DFT results

We ran rev-vdW-DF2 on an ordered monolayer of the silanetriol C10H7F17O3Si (O-H* + R-Si(OH)3 → O-Si(OH)2R* + H2O, R = 1H,1H,2H,2H-perfluorodecyl) on Si(111), with one OH on each top Si atom (2.61 molecules per nm², 1 per cell) (remark: not checked against measurements; the silanes aren't cross-linked) and found that its reaction energy per molecule (from the uncoated surface and the gas, negative if favourable) is -1.65 eV and its reaction energy per area (from the uncoated surface and the gas, negative if favourable) is -4.3 eV/nm².
We ran BEEF-vdW on rev-vdW-DF2 geometries on an ordered monolayer of C6H6O (R-OH → RO* + ½ H2, R = phenyl) on bare Al(111) (4.15 molecules per nm², 2 per cell) (remark: not checked against measurements; a thicker slab binds a little more weakly) and found that its reaction energy per molecule (from the uncoated surface and the gas, negative if favourable) is -1.21 eV.
We ran BEEF-vdW on rev-vdW-DF2 geometries on an ordered monolayer of the carboxylic acid C9H18O2 (R-COOH → RCOO* + H*, R = octyl, H* on a surface anion) on bare monoclinic ZrO₂(001) substrate (areal density 3.73 nm⁻², 1-molecule supercell) (remark: not checked against measurements; the surface may rebuild to a lower form; includes a rearrangement of the surface) and found that its reaction energy per molecule (from the uncoated surface and the gas, negative if favourable) is -2.10 eV.
We ran rev-vdW-DF2 on an ordered monolayer of the amine C12H27N (R-NH2 → RNH2*, R = dodecyl) on uncoated hexagonal La₂O₃ (0001) (areal density 2.99 nm⁻², 2-molecule supercell) (remark: not checked against measurements) and found that its reaction energy per molecule (from the uncoated surface and the gas, negative if favourable) is -1.60 eV and its reaction energy per area (from the uncoated surface and the gas, negative if favourable) is -4.8 eV/nm².
When an ordered monolayer of the thiol C6H5F9S (R-SH → RS* + ½ H2, R = 1H,1H,2H,2H-perfluorohexyl) on pristine Cu(100) (areal density 3.16 nm⁻², 1-molecule supercell) is calculated with BEEF-vdW on rev-vdW-DF2 geometries (remark: not checked against measurements; without the metal adatoms that real thiolates bind), the reaction energy per molecule (from the uncoated surface and the gas, negative if favourable) is -1.51 eV.
When an ordered monolayer of the thiol C6HF5S (R-SH → RS* + H*, R = pentafluorophenyl, H* on a surface anion) on bare rutile SnO2(110) (1.86 molecules per nm², 2 per cell) is calculated with BEEF-vdW on rev-vdW-DF2 geometries (remark: not checked against measurements; sensitive to the slab's thickness), the reaction energy per molecule (from the uncoated surface and the gas, negative if favourable) is -1.96 eV.
We ran BEEF-vdW on rev-vdW-DF2 geometries on an ordered monolayer of the thiol C10H5F17S (R-SH → RS* + ½ H2, R = 1H,1H,2H,2H-perfluorodecyl) on bare WC(0001), ending in W (areal density 2.73 nm⁻², 1-molecule supercell) (remark: not checked against measurements) and found that its reaction energy per molecule (from the uncoated surface and the gas, negative if favourable) is -3.01 eV and its work function of the uncoated surface is 5.09 eV.
We ran optB88-vdW on rev-vdW-DF2 geometries on an ordered monolayer of the carboxylic acid C11H5F17O2 (R-COOH → RCOO* + H*, R = 1H,1H,2H,2H-perfluorodecyl, H* on a surface anion) on bare tetragonal SrTiO3(001), SrO-ended (areal density 1.65 nm⁻², 1-molecule supercell) (remark: not checked against measurements) and found that its reaction energy per molecule (from the uncoated surface and the gas, negative if favourable) is -3.78 eV.
We ran r2SCAN+rVV10 on rev-vdW-DF2 geometries on an ordered monolayer of the thiol C18H38S (R-SH → RS* + ½ H2, R = octadecyl) on adsorbate-free RuAl(110) (areal density 5.32 nm⁻², 2-molecule supercell) (remark: not checked against measurements; r2SCAN+rVV10's magnetism here may be an artefact) and found that its reaction energy per molecule (from the uncoated surface and the gas, negative if favourable) is -3.52 eV and its work function of the uncoated surface is 4.81 eV.
When an ordered monolayer of the phosphonic acid C10H6F17O3P (R-PO(OH)2 → RPO3* + H2, R = 1H,1H,2H,2H-perfluorodecyl) on pristine Pt(111) (areal density 3 nm⁻², 1-molecule supercell) is calculated with rev-vdW-DF2 (remark: not checked against measurements), the reaction energy per molecule (from the uncoated surface and the gas, negative if favourable) is -0.46 eV, the reaction energy per area (from the uncoated surface and the gas, negative if favourable) is -1.4 eV/nm² and the work function of the uncoated surface is 5.98 eV.
When an ordered monolayer of C6H6O (R-OH → RO* + ½ H2, R = phenyl) on pristine Mo(110) (areal density 4.77 nm⁻², 2-molecule supercell) is calculated with optB88-vdW on rev-vdW-DF2 geometries (remark: not checked against measurements), the reaction energy per molecule (from the uncoated surface and the gas, negative if favourable) is -2.17 eV.
When an ordered monolayer of the phosphonic acid C10H6F17O3P (R-PO(OH)2 → RPO3* + H2, R = 1H,1H,2H,2H-perfluorodecyl) on pristine Co(0001) (areal density 3.81 nm⁻², 2-molecule supercell) is calculated with optB88-vdW on rev-vdW-DF2 geometries (remark: not checked against measurements), the reaction energy per molecule (from the uncoated surface and the gas, negative if favourable) is -2.63 eV.